* a-(Ga<sub>2</sub>O<sub>3</sub>)<sub>0.156</sub>(ZnO)<sub>0.312</sub>(GeO<sub>2</sub>)<sub>0.301</sub>(WO<sub>3</sub>)<sub>0.231</sub>: r²SCAN+rVV10 (remark: a learned potential made the glass) gravimetric density 5.407 g/cm³, E 67.7 GPa, mean number of nearest neighbours around a cation 4.60, mean bond distance 1.877 angstrom, ΔE<sub>f</sub> -1.90 eV/atom
* a-Ge<sub>43</sub>Te<sub>50</sub>Se<sub>7</sub> (at.%): r²SCAN+rVV10 (remark: a learned potential made the glass) gravimetric density 5.385 g/cm³, E 26.0 GPa, mean coordination number 2.84, mean bond distance 2.690 angstrom, ΔE<sub>f</sub> 0.0388 eV/atom
* a-Ge<sub>14</sub>Sb<sub>19</sub>Te<sub>67</sub> (at.%): r²SCAN+rVV10 (remark: a learned potential made the glass) gravimetric density 5.688 g/cm³, E 20.5 GPa, mean coordination number 2.64, mean bond distance 2.814 angstrom, ΔE<sub>f</sub> 0.0345 eV/atom
* a-Ge<sub>14</sub>Si<sub>20</sub>Se<sub>50</sub>S<sub>16</sub> (at.%): r²SCAN+rVV10 (remark: a learned potential made the glass) gravimetric density 3.246 g/cm³, E 14.7 GPa, mean coordination number 2.66, mean bond distance 2.291 angstrom, ΔE<sub>f</sub> -0.366 eV/atom
* a-B<sub>0.5</sub>Si<sub>0.5</sub>O<sub>1.384</sub>N<sub>0.244</sub>: r²SCAN+rVV10 (remark: a learned potential made the glass) gravimetric density 2.167 g/cm³, E 57.3 GPa, mean number of nearest neighbours around a cation 3.46, mean bond distance 1.533 angstrom, ΔE<sub>f</sub> -2.43 eV/atom
* a-(Al<sub>2</sub>O<sub>3</sub>)<sub>0.733</sub>(La<sub>2</sub>O<sub>3</sub>)<sub>0.171</sub>(SiO<sub>2</sub>)<sub>0.095</sub>: r²SCAN+rVV10 (remark: a learned potential made the glass) gravimetric density 3.792 g/cm³, E 112 GPa, mean number of nearest neighbours around a cation 4.91, mean bond distance 1.979 angstrom, ΔE<sub>f</sub> -3.32 eV/atom
* amorphous Ta50Ti40Bi10 oxide: r²SCAN+rVV10 (remark: a learned potential made the glass) gravimetric density 6.600 g/cm³, E 95.5 GPa, mean number of nearest neighbours around a cation 5.68, mean bond distance 1.998 angstrom, ΔE<sub>f</sub> -3.00 eV/atom
* a-As<sub>5</sub>Te<sub>30</sub>Se<sub>65</sub> (at.%): r²SCAN+rVV10 (remark: a learned potential made the glass) gravimetric density 4.806 g/cm³, E 15.5 GPa, mean coordination number 2.14, mean bond distance 2.521 angstrom, ΔE<sub>f</sub> 0.0840 eV/atom
* amorphous Si54Al24Ta22 oxynitride with 15% N: a learned potential specific mass 3.681 g/cm³, total atomic number density 69.84 atoms/nm³, mean cation co-ordination number 4.253
* amorphous Fe49Co27B24: r2SCAN meta-GGA (remark: a learned potential made the glass) gravimetric density 7.614 g/cm³, mean coordination number 12.2, mean bond distance 2.426 angstrom, ΔE<sub>f</sub> -0.0164 eV/atom
* amorphous Cu<sub>36</sub>Zr<sub>33</sub>B<sub>31</sub> alloy (at.%): r2SCAN meta-GGA (remark: a learned potential made the glass) gravimetric density 6.895 g/cm³, mean coordination number 11.0, mean bond distance 2.638 angstrom, ΔE<sub>f</sub> -0.245 eV/atom
* a-(HfO<sub>2</sub>)<sub>0.95</sub>(SiO<sub>2</sub>)<sub>0.05</sub>: r²SCAN+rVV10 (remark: a learned potential made the glass) gravimetric density 9.012 g/cm³, E 130 GPa, mean number of nearest neighbours around a cation 6.21, mean bond distance 2.085 angstrom, ΔE<sub>f</sub> -3.67 eV/atom
* a-(SiO<sub>2</sub>)<sub>0.83</sub>(GeO<sub>2</sub>)<sub>0.17</sub>: r²SCAN+rVV10 (remark: a learned potential made the glass) gravimetric density 2.572 g/cm³, E 66.2 GPa, mean number of nearest neighbours around a cation 4.01, mean bond distance 1.643 angstrom, ΔE<sub>f</sub> -2.75 eV/atom
* amorphous Fe<sub>67</sub>Y<sub>19</sub>Ni<sub>6</sub>B<sub>8</sub> alloy (at.%): r2SCAN meta-GGA (remark: a learned potential made the glass) gravimetric density 6.545 g/cm³, mean coordination number 11.8, mean bond distance 2.724 angstrom, ΔE<sub>f</sub> 0.0664 eV/atom
* a-Ge<sub>31</sub>Te<sub>50</sub>Se<sub>19</sub> (at.%): r²SCAN+rVV10 (remark: a learned potential made the glass) gravimetric density 5.095 g/cm³, E 19.5 GPa, mean coordination number 2.63, mean bond distance 2.587 angstrom, ΔE<sub>f</sub> -0.0115 eV/atom
* amorphous Ca66Ti20Mg14: r2SCAN meta-GGA (remark: a learned potential made the glass) gravimetric density 1.852 g/cm³, mean coordination number 12.2, mean bond distance 3.641 angstrom, ΔE<sub>f</sub> 0.152 eV/atom